Calculated properties

We ran CCSD(T)//ωB97X-D3(BJ) on the gas-phase dissociative electron attachment e⁻ + Se(tBu)Cl → Se(tBu) + Cl⁻ (remark: not checked against measurements) and found that its thermodynamic threshold energy at 0 K is -0.81 eV.

We ran rev-vdW-DF2//r²SCAN+rVV10 on the reaction O-H* + Ru(EtCp)(NC4H4) → O-Ru(EtCp)* + pyrrole (Ru(EtCp)(NC4H4) = (ethylcyclopentadienyl)(pyrrolyl)ruthenium) on β-Si₃N₄(0001) with 6.0 × 10¹⁴ cm⁻² OH and 6.0 × 10¹⁴ cm⁻² NH (1.50 nm² periodic slab model) (remark: not checked against measurements; the slab has a lower form) and found that its reaction energy from the separated reactants to the adsorbed products is -0.14 eV, its reaction energy to the fully separated products, referenced to the separated reactants is 0.88 eV and its ΔE_des (gaseous product) is 1.02 eV.